We ran DFT-PBE on F2 Lu1 N2 Sb1 (#115) and found that its calculated energy band gap is 0.39 eV.
We ran PBE+D3(BJ) on argutite (germanium dioxide) and found that its calculated energy band gap is 1.07 eV. As measured, GeO2 (P42/mnm) has a band gap of 4.68 eV (rutile).
We ran PBE0@PBE on Al1 In1 N6 Y4 (#59) (2 + 2 superlattice) and found that its calculated energy band gap is 2.75 eV.
We ran PBE+D3(BJ) on Hf1 S3 Se1 Sn1 (#156) and found that its calculated energy band gap is 0.53 eV.
We ran HSE06@PBE on Hg1 S1 Se1 Zn1 (#156) and found that its calculated energy band gap is 1.19 eV.
When Ge1 S4 Si1 (#57) (2 + 2 superlattice) is calculated with HSE06@PBE, the calculated energy band gap is 3.24 eV.
We ran DFT (LDA) on a sheet of ZrS2 (two layers, parallel, S over Zr) and found that its calculated energy band gap is 0.75 eV.
When Cd1 Mg1 O4 Zn2 (#6) (2 + 2 superlattice) is calculated with mBJ, the calculated energy band gap is 2.25 eV.
When zinc-blende GaAs (F-43m) is calculated with DFT-PBE, the calculated energy band gap is 0.16 eV. Measurements on it find a band gap of 1.4 eV (300 K).
When a 2D sheet of bismuth telluride (two layers, parallel, Te over Bi) is calculated with PBE+D3(BJ), the calculated energy band gap is 0.68 eV.
When zirconium tetrachloride (#13) is calculated with HSE06@PBE, the calculated energy band gap is 5.16 eV.
When a 2D sheet of Bi1 Sb1 Se1 Te2 (two layers, turned 180°, Te over Se) is calculated with PBEsol+D3, the calculated energy band gap is 0.48 eV.
When In1 O1 Se1 Y1 (#25) is calculated with DFT-PBEsol (remark: doubtful: the gap is so narrow that the bands may be crossed or inverted), the calculated energy band gap is 0.08 eV.
We ran revPBE on α-cesium tin bromide and found that its calculated energy band gap is 0.47 eV.
When C1 Hf1 Mo2 N3 Ti1 (#156) (1 + 1 superlattice) is calculated with DFT (LDA), the calculated energy band gap is 0.00 eV.
When ZrWN2 (P-3m1) (1 + 1 superlattice) is calculated with DFT-PBEsol, the calculated energy band gap is 0.00 eV.